Calculated properties

According to r²SCAN, B1 Ni1 Rh5 Zr2 (space group No. 107) has a total magnetic moment per atom of 0.1 Bohr magnetons per atom.
According to GGA-PBE, Be1 W3 (space group No. 223) has a total magnetic moment per atom of 0.0 Bohr magnetons per atom.
At the GGA-PBE level, ErIrGe (space group Pnma) (remark: 4f moments left out) shows a total magnetic moment per atom of 0.0 Bohr magnetons per atom.
At the r²SCAN level, As2 K1 O8 Ta1 (space group No. 164) shows a total magnetic moment per atom of 0.0 Bohr magnetons per atom.
According to HSE, As2 Cu4 P6 Si1 (space group No. 2) has a total magnetic moment per atom of 0.0 Bohr magnetons per atom.
According to HSEsol, CsPbBr3 (cesium lead bromide) (space group No. 59) has a total magnetic moment per atom of 0.0 Bohr magnetons per atom.
At the r²SCAN+U level, Mn3(BO3)2 (manganese orthoborate) (space group No. 155) shows a total magnetic moment per atom of 0.0 Bohr magnetons per atom.
According to GGA-PBE, Ba2Si (dibarium silicide) (space group No. 194) has a total magnetic moment per atom of 0.0 Bohr magnetons per atom.
According to r²SCAN, Ag2TeO4 (silver tellurate) (space group No. 65) has a total magnetic moment per atom of 0.0 Bohr magnetons per atom.
At the r²SCAN level, As2 Mn6 Sn4 Zr1 (space group No. 191) shows a total magnetic moment per atom of 0.0 Bohr magnetons per atom.
According to r²SCAN+rVV10, Cr1 Mn1 Na1 Te2 (space group No. 119) has a total magnetic moment per atom of 0.0 Bohr magnetons per atom.
According to GGA-PBE, BaTeS2 (space group P-421m) has a total magnetic moment per atom of 0.0 Bohr magnetons per atom.
According to r²SCAN, Mg1 N5 Ta1 Ti2 (space group No. 8) has a total magnetic moment per atom of 0.0 Bohr magnetons per atom.
At the r²SCAN level, Al1 K2 O3 Rb1 (space group No. 12) shows a total magnetic moment per atom of 0.0 Bohr magnetons per atom.
At the r²SCAN level, Fe4 Hf1 Y1 (space group No. 216) shows a total magnetic moment per atom of 1.2 Bohr magnetons per atom.
At the r²SCAN level, Rh2 Te1 Zn1 (space group No. 225) shows a total magnetic moment per atom of 0.0 Bohr magnetons per atom.
At the GGA-PBE level, H1 I1 Na2 O1 (space group No. 11) shows a total magnetic moment per atom of 0.0 Bohr magnetons per atom.
According to r²SCAN+U+rVV10, Ni2SiO4 (nickel orthosilicate) (space group No. 65) has a total magnetic moment per atom of 0.0 Bohr magnetons per atom.
According to r²SCANh, O6 Si2 Ti1 (space group No. 15) has a total magnetic moment per atom of 0.0 Bohr magnetons per atom.
According to r²SCAN, Ba4 Pt7 Si2 (space group No. 166) has a total magnetic moment per atom of 0.0 Bohr magnetons per atom.
According to HSE, Cu3 Li5 O32 Re8 (space group No. 143) has a total magnetic moment per atom of 0.0 Bohr magnetons per atom.
According to r²SCAN, GaAlAs2 (space group Pna21) has a total magnetic moment per atom of 0.0 Bohr magnetons per atom.
According to r²SCAN, In1 Sc1 (space group No. 123) has a total magnetic moment per atom of 0.0 Bohr magnetons per atom.
At the r²SCAN+D4 level, imiterite (Ag2HgS2) shows a total magnetic moment per atom of 0.0 Bohr magnetons per atom.
According to r²SCAN, Co1 In5 Lu1 (space group No. 123) has a total magnetic moment per atom of 0.0 Bohr magnetons per atom.
At the r²SCAN level, Cu1 Li2 Mn1 P2 (space group No. 122) shows a total magnetic moment per atom of 0.7 Bohr magnetons per atom.
At the r²SCAN level, EuCdSi (space group P63/mmc) shows a total magnetic moment per atom of 2.3 Bohr magnetons per atom.
At the r²SCAN level, Fe2 Mn1 Nb1 O6 (space group No. 1) shows a total magnetic moment per atom of 0.4 Bohr magnetons per atom.
According to GGA-PBE, I3 La3 Mn1 (space group No. 11) has a total magnetic moment per atom of 0.3 Bohr magnetons per atom.
At the r²SCAN level, Ge1 In1 Sr1 (space group No. 194) shows a total magnetic moment per atom of 0.0 Bohr magnetons per atom.
According to r²SCAN+U, F6 Na1 V1 (space group No. 148) has a total magnetic moment per atom of 0.0 Bohr magnetons per atom.
At the r²SCAN level, Ca1 Mo6 S8 (space group No. 148) shows a total magnetic moment per atom of 0.0 Bohr magnetons per atom.